Crystal, Case, Theory, "Distance from the Ge atom to its nearest neighbour, As (charge +1) [Å]", Displacement of the Ge atom from the lattice site (charge +1) [Å]
CuAu-ordered GaAlAs2, "Ge_Al center, an ordered alloy", HSE, 2.45, 0.01